{"formula": "zirconium diphosphide", "sg": "#62", "case": "substitutional hafnium on the zirconium site, 1 in every 8 substituted", "xc": "TPSS", "average DOS within approximately ±0.4 eV of the Fermi level [states/eV per atom]": 0.162}
{"formula": "SnPbGe2", "sg": "#115", "xc": "GGA-PBE", "average DOS within approximately ±0.4 eV of the Fermi level [states/eV per atom]": 0.154}
{"formula": "Ti6BSi2", "sg": "#189", "case": "neutral boron antisite on the silicon site, 27 atoms/cell", "xc": "LAK", "average DOS within approximately ±0.4 eV of the Fermi level [states/eV per atom]": 0.653}
{"formula": "Hf2SSe2Te", "sg": "#156", "case": "substitutional bromine on the tellurium site, 25% Br-doped", "xc": "RPBE", "remark": "doubtful", "average DOS within approximately ±0.4 eV of the Fermi level [states/eV per atom]": 0.207}
{"formula": "RuNiAl4", "sg": "#166", "case": "substitutional copper on the ruthenium site, 1 in every 4 substituted", "xc": "AM05", "average DOS within approximately ±0.4 eV of the Fermi level [states/eV per atom]": 0.457}
{"formula": "IrPt2NiAl4", "sg": "Pmm2", "case": "Cd substituting for Al (next to 6 Al, 2 Ir and 6 Pt), 25% Cd", "xc": "GGA-PBEsol", "average DOS within approximately ±0.4 eV of the Fermi level [states/eV per atom]": 0.349}
{"formula": "W2Ti2C3Si", "sg": "P-3m1", "xc": "WC", "average DOS within approximately ±0.4 eV of the Fermi level [states/eV per atom]": 0.399}
{"formula": "ZrTiN2", "sg": "#38", "case": "neutral missing nitrogen atom (site 2 of 6), 24 atoms/cell", "xc": "r²SCAN", "average DOS within approximately ±0.4 eV of the Fermi level [states/eV per atom]": 0.424}
{"formula": "CoPtNi", "sg": "#156", "case": "substitutional aluminum on the platinum site, 1 in every 9 substituted", "xc": "GGA-PBE", "average DOS within approximately ±0.4 eV of the Fermi level [states/eV per atom]": 1.199, "spin polarisation of the electronic states near the Fermi level [%]": -63.91, "total spin magnetic moment of the cell [μB]": 23.68, "maximum local spin moment [μB]": 1.871}
{"formula": "SiGe5C2", "sg": "#111", "xc": "GFN1-xTB (tight binding)", "average DOS within approximately ±0.4 eV of the Fermi level [states/eV per atom]": 0.101, "arithmetic mean of the Voigt and Reuss shear moduli [GPa]": 45.91, "VRH-averaged elastic modulus E [GPa]": 118.9, "mixing enthalpy with respect to P-43m Si3Ge5 and P-43m Ge5C3 [meV atom⁻¹]": 128.5, "νH": 0.295, "calculated Vickers hardness (empirical relation) [GPa]": 6.932}
{"formula": "Hf4Sn3", "sg": "#191", "xc": "SCAN", "average DOS within approximately ±0.4 eV of the Fermi level [states/eV per atom]": 0.572}
{"formula": "La2NiSi3", "sg": "#187", "case": "neutral lanthanum self-interstitial, 24 atoms/cell", "xc": "GGA-PBE", "average DOS within approximately ±0.4 eV of the Fermi level [states/eV per atom]": 0.577}
{"formula": "Sn3C2Ge", "sg": "#156", "xc": "GGA-PBEsol", "average DOS within approximately ±0.4 eV of the Fermi level [states/eV per atom]": 0.233}
{"formula": "Ti5C2N3", "sg": "#166", "case": "neutral interstitial oxygen atom, 40 atoms/cell", "xc": "revTPSS", "average DOS within approximately ±0.4 eV of the Fermi level [states/eV per atom]": 0.316}
{"formula": "NbMoSe4", "sg": "Pmma", "case": "S substituting for Se (next to 1 Mo and 2 Nb), 1 in 16", "xc": "PBE+D3(BJ)", "average DOS within approximately ±0.4 eV of the Fermi level [states/eV per atom]": 0.480}
{"formula": "A15 Nb3Ge", "sg": "Pm-3n", "case": "Sb substituting for Ge, 1 in 8", "xc": "r2SCAN+rVV10", "remark": "doubtful", "average DOS within approximately ±0.4 eV of the Fermi level [states/eV per atom]": 0.911}